DFT results

At the r2SCAN+rVV10 level, Bi (P6/mmm) shows a density of 10.64 g/cc, an energy relative to competing phases of 98 meV atom⁻¹, a cohesion energy of 2.43 eV/atom and a density of states at the Fermi energy of 0.55 per eV per atom. As measured, Bi (R-3m) has a cohesive energy of 2.16 eV per atom. As measured, Bi (native bismuth, R-3m) has a density of 9.8 g/cm³.
According to DFT (r2SCAN), Cr2Ga3Si (No. 123) has a density of 6.02 g/cc, an energy relative to competing phases of 203 meV atom⁻¹, a cohesion energy of 3.31 eV/atom and a density of states at the Fermi energy of 0.41 per eV per atom.
At the DFT (r2SCAN) level, Ca4Ga5Sb10 (No. 26) (without spin polarization) shows a density of 5.10 g/cc, a cohesion energy of 3.04 eV/atom and a density of states at the Fermi energy of 0.148 per eV per atom.
According to DFT (r2SCAN), silver antimony sulfide (AgSbS2) (No. 14) has a density of 5.20 g/cc, an energy relative to competing phases of 21 meV atom⁻¹ and a cohesion energy of 3.07 eV/atom. Experiment gives AgSbS2 (miargyrite, C2/c) a density of 5.25 g/cm³.
According to r2SCAN+rVV10, Th2SbON (I-4m2) has a density of 9.76 g/cc, an energy relative to competing phases of -75 meV atom⁻¹ and a cohesion energy of 7.13 eV/atom. When Th2SbON ((Na0.25Bi0.75)2O2Cl type, I4/mmm) is measured, the density is 9.76 g/cm³ (oxygen saturated, X-ray density).
According to r2SCAN+U, Mn3PdF8 (P2) has a density of 4.45 g/cc and an energy relative to competing phases of 22 meV atom⁻¹.
According to r2SCAN+rVV10, MoNSeO7 (No. 2) has a density of 3.59 g/cc, an energy relative to competing phases of 40 meV atom⁻¹ and a cohesion energy of 4.44 eV/atom.
At the DFT (r2SCAN) level, Zr2W3Mn (No. 194) shows a density of 12.26 g/cc, an energy relative to competing phases of 59 meV atom⁻¹, a cohesion energy of 6.50 eV/atom and a density of states at the Fermi energy of 0.48 per eV per atom.